First-principles data

[rev-vdW-DF2] N₂H₄ adsorbed on the (211) face of rhodium with an existing adlayer of 1.7 EtCp/nm², 1.78 nm² cell (remark: this method missed its lab check on clean surfaces; the clean surface's cell may differ in width): weakening of adsorption relative to the clean surface (positive if weaker) = 0.33 eV
[optB88-vdW//rev-vdW-DF2] SiH₃SiH₂SiH₂ on Ni/Si-terminated NiSi(111) at an EtCp precoverage of 1.9 per nm², 1.54 nm² cell (remark: the same calculation in rev-vdW-DF2 missed its lab check on clean surfaces; the clean surface's cell may differ in width): weakening of adsorption relative to the clean surface (positive if weaker) = -0.18 eV
[r2SCAN+rVV10//rev-vdW-DF2] MoO2I2 adsorbed on Mo(110) precovered with 5.3 I per nm², 1.12 nm² cell (remark: the same calculation in rev-vdW-DF2 missed its lab check on clean surfaces; the layer rearranges into a higher form than its reference, and a lower one may exist; it may split as it lands): weakening of adsorption relative to the clean surface (positive if weaker) = 3.30 eV
[RPBE//rev-vdW-DF2] CH₃CHOH* on Ru(0001) bearing 3.1 pre-adsorbed N,N′-dimethylacetamidinate (Me-amd) ligands per nm², 1.59 nm² cell, Me-amd: N,N'-dimethylacetamidinate (remark: the same calculation in rev-vdW-DF2 missed its lab check on clean surfaces; the clean surface's cell may differ in width): weakening of adsorption relative to the clean surface (positive if weaker) = 1.73 eV
[optB88-vdW//rev-vdW-DF2] HCO adsorbed on Ir(111) precovered with 2.5 Me-amd per nm², 1.61 nm² cell, Me-amd: N,N'-dimethylacetamidinate (remark: the same calculation in rev-vdW-DF2 missed its lab check on clean surfaces; the clean surface's cell may differ in width): weakening of adsorption relative to the clean surface (positive if weaker) = -0.03 eV
[rev-vdW-DF2] SiH₂Cl₂ adsorbed on Si-terminated Mo₃Si(110) precovered with 5.9 I per nm², 1.35 nm² cell (remark: this method missed its lab check on clean surfaces; an adsorbed state may be short-lived; it binds differently on the clean surface): weakening of adsorption relative to the clean surface (positive if weaker) = 1.30 eV
[RPBE//rev-vdW-DF2] Si₂H₆ on Si-terminated TaSi₂(101̄2) with 7.9 preadsorbed CH₃ per nm², 1.53 nm² cell (remark: the same calculation in rev-vdW-DF2 missed its lab check on clean surfaces; the surface itself rearranges; an adsorbed state may be short-lived; it may split as it lands; an adsorbate has partly split; the layer has a lower arrangement that the search missed; it binds differently on the clean surface): weakening of adsorption relative to the clean surface (positive if weaker) = 0.66 eV
[r2SCAN+rVV10//rev-vdW-DF2] TaCl₅ adsorbed on Al-terminated Al₃Ta(110) precovered with 17.2 H per nm², 1.4 nm² cell (remark: the same calculation in rev-vdW-DF2 missed its lab check on clean surfaces; the surface itself rearranges; it may split as it lands; the search may have missed a lower arrangement of the layer; may include a further rebuilding of the surface; it binds differently on the clean surface): weakening of adsorption relative to the clean surface (positive if weaker) = 0.76 eV
[r2SCAN+rVV10//rev-vdW-DF2] SiH₃SiH₂ adsorbate on the Si-terminated (111) surface of CoSi₂ precovered with 2.7 C₅H₅ per nm², 1.49 nm² cell (remark: the same calculation in rev-vdW-DF2 missed its lab check on clean surfaces; the layer rearranges into a higher form than its reference, and a lower one may exist; a bond is so stretched that an adsorbate may be little more than its pieces; the search may have missed a lower arrangement of the layer; the clean surface was searched harder than the layer; the clean surface's cell may differ in width): weakening of adsorption relative to the clean surface (positive if weaker) = 1.45 eV
[optB88-vdW//rev-vdW-DF2] atomic Co adsorbed on Al/Co-terminated CoAl(110) precovered with 2.2 I per nm², 0.91 nm² cell (remark: the same calculation in rev-vdW-DF2 missed its lab check on clean surfaces; the program warned about an electronic state): weakening of adsorption relative to the clean surface (positive if weaker) = 0.05 eV
[RPBE//rev-vdW-DF2] Ti(N(CH3)2)2Cl2 adsorbed on Si-terminated C54-TiSi2(111) precovered with 3.7 N(CH3)2 per nm², 1.36 nm² cell (remark: the same calculation in rev-vdW-DF2 missed its lab check on clean surfaces; it binds differently on the clean surface): weakening of adsorption relative to the clean surface (positive if weaker) = 0.04 eV
[RPBE//rev-vdW-DF2] atomic H adsorbed on Co/Si-terminated CoSi(100) precovered with 1.3 iPr-amd per nm², 1.56 nm² cell, iPr-amd: N,N'-diisopropylacetamidinate (remark: the same calculation in rev-vdW-DF2 missed its lab check on clean surfaces; the clean surface's cell may differ in width): weakening of adsorption relative to the clean surface (positive if weaker) = 0.04 eV
[r2SCAN+rVV10//rev-vdW-DF2] AlCl₃ on Al/Sc-terminated Al₃Sc(111) with preadsorbed acac (2.5 nm⁻²), 2.03 nm² cell, acac: acetylacetonate (remark: the same calculation in rev-vdW-DF2 missed its lab check on clean surfaces; the layer rearranges into a higher form than its reference, and a lower one may exist; the clean surface's cell may differ in width): weakening of adsorption relative to the clean surface (positive if weaker) = -0.04 eV
[RPBE//rev-vdW-DF2] AlH(CH₃) adsorbed on Al-terminated Al₃Ti(110) precovered with 10.0 Cl per nm², 1.4 nm² cell (remark: the same calculation in rev-vdW-DF2 missed its lab check on clean surfaces; the surface itself rearranges; the layer rearranges into a lower form than its reference; an adsorbed state may be short-lived; may include a further rebuilding of the surface; it binds differently on the clean surface): weakening of adsorption relative to the clean surface (positive if weaker) = 0.38 eV
[optB88-vdW//rev-vdW-DF2] AlI₃ adsorbed on the Cp-precovered, Al/Ni-terminated NiAl(110) surface (3.7 Cp/nm²), 1.64 nm² cell (remark: the same calculation in rev-vdW-DF2 missed its lab check on clean surfaces; an adsorbed state may be short-lived; it may split as it lands; the clean surface's cell may differ in width; it binds differently on the clean surface): weakening of adsorption relative to the clean surface (positive if weaker) = 0.36 eV
[RPBE//rev-vdW-DF2] IrCl(CO)3 adsorbed on Si-terminated IrSi(011) (axes b < a < c) precovered with 7.6 I per nm², 1.57 nm² cell (remark: the same calculation in rev-vdW-DF2 missed its lab check on clean surfaces; an adsorbed state may be short-lived; it may split as it lands; it binds differently on the clean surface): weakening of adsorption relative to the clean surface (positive if weaker) = 1.88 eV